Computed values

When AgGe$_2$As$_3$ (Cc, no. 9) is calculated with DFT (r2SCAN), the field gradient Vzz (Ag) is 2.14 ×10²¹ V/m² and the field gradient's asymmetry (Ag) is 0.69.
When Eu$_2$PI (R-3m, no. 166) is calculated with r²SCAN+rVV10, the field gradient Vzz (I) is 2.39 ×10²¹ V/m², the field gradient's asymmetry (I) is 0.00, the quadrupole coupling size (I) is 39.8 MHz and the highest NQR line (I) is 11.9 MHz.
We ran DFT (r2SCAN) on intermetallic Sc$_2$Bi (P4/nmm, no. 129) and found that its field gradient Vzz (Bi) is 1.14 ×10²¹ V/m², its field gradient's asymmetry (Bi) is 0.00, its quadrupole coupling size (Bi) is 11.6 MHz and its highest NQR line (Bi) is 1.93 MHz.
We ran DFT (r2SCAN) on gold indium fluoride (AuInF$_6$) (P4$_1$2$_1$2, no. 92) and found that its field gradient Vzz (In) is 12.4 ×10²¹ V/m², its field gradient's asymmetry (In) is 0.31, its quadrupole coupling size (In) is 231 MHz and its highest NQR line (In) is 38.2 MHz.
We ran DFT (r2SCAN) on actinium silver scandium oxide (AcAg$_3$Sc$_4$O$_{12}$) (Im-3, no. 204) and found that its field gradient Vzz (Ag) is -8.38 ×10²¹ V/m², its field gradient's asymmetry (Ag) is 0.83, its field gradient Vzz (Sc) is -0.55 ×10²¹ V/m², its field gradient's asymmetry (Sc) is 0.00, its quadrupole coupling size (Sc) is 2.90 MHz and its highest NQR line (Sc) is 0.622 MHz.
When Ni$_2$NbTeSe$_2$ (P2$_1$/m, no. 11) is calculated with r²SCAN+rVV10, the field gradient Vzz (Nb) is -4.19 ×10²¹ V/m², the field gradient's asymmetry (Nb) is 0.10, the quadrupole coupling size (Nb) is 32.4 MHz, the highest NQR line (Nb) is 5.40 MHz, the field gradient Vzz (Te) is 27.7 ×10²¹ V/m² and the field gradient's asymmetry (Te) is 0.98.
When K2AgBr3 (Pnma) is calculated with r²SCAN+rVV10, the field gradient Vzz (Ag) is -0.61 ×10²¹ V/m² and the field gradient's asymmetry (Ag) is 0.46.
When CrY$_6$Ge$_2$S$_{14}$ (P1, no. 1) is calculated with DFT (r2SCAN), the field gradient Vzz (Cr) is -6.13 ×10²¹ V/m², the field gradient's asymmetry (Cr) is 0.16, the quadrupole coupling size (Cr) is 22.2 MHz and the highest NQR line (Cr) is 11.2 MHz.
We ran DFT (r2SCAN) on AgAc$_2$P$_2$O (C2/m, no. 12) and found that its field gradient Vzz (Ag) is 22.0 ×10²¹ V/m², its field gradient's asymmetry (Ag) is 0.38, its field gradient Vzz (O) is 0.31 ×10²¹ V/m², its field gradient's asymmetry (O) is 0.01, its quadrupole coupling size (O) is 0.189 MHz and its highest NQR line (O) is 0.057 MHz.
We ran DFT (r2SCAN) on BiSrO$_2$I (Cmcm, no. 63) and found that its field gradient Vzz (I) is 4.31 ×10²¹ V/m², its field gradient's asymmetry (I) is 0.06, its quadrupole coupling size (I) is 71.6 MHz and its highest NQR line (I) is 21.5 MHz.
We ran r²SCAN+rVV10 on Nb2WSeS5 (Cm) and found that its field gradient Vzz (Se) is -7.97 ×10²¹ V/m² and its field gradient's asymmetry (Se) is 0.84.
We ran DFT (r2SCAN) on intermetallic Sc$_8$Ni$_2$In (C2/m, no. 12) and found that its field gradient Vzz (Ni) is 6.57 ×10²¹ V/m², its field gradient's asymmetry (Ni) is 0.55, its quadrupole coupling size (Ni) is 25.7 MHz, its highest NQR line (Ni) is 13.5 MHz, its field gradient Vzz (In) is -2.08 ×10²¹ V/m² and its field gradient's asymmetry (In) is 0.88.